According to ωB97X-D3(BJ), the reactant complex (RC) for the ligand-exchange reaction SnHCl + BH3 → SnH2 + BH2Cl in the gas phase (singlet spin state) has a S − ΣS(free reactants) at 298 K, 1 bar of -142.6 J/(mol K), an internuclear distance R(Sn–B) of the additional bond between the two reactant fragments of 2.40 Å, a bond order (Mayer) of the additional Sn···B bonding interaction between the reactants of 0.42, an internuclear distance R(H–B) of the additional bond between the two reactant fragments of 1.28 Å, a bond order (Mayer) of the additional H···B bonding interaction between the reactants of 0.63 and a net charge of the first reactant fragment from Hirshfeld population analysis of 0.23 e.